Calculated properties

[r²SCAN] Sn3GaTi5 [#193]: DOS(EF) = 0.68 per eV per atom
[r2SCAN+rVV10] Bi2PdSr2 [#12]: DOS(EF) = 0.56 per eV per atom
[r²SCAN] AuAgP4 [#65]: DOS(EF) = 0.24 per eV per atom
[r²SCAN] Ag5Hf [#12]: DOS(EF) = 0.46 per eV per atom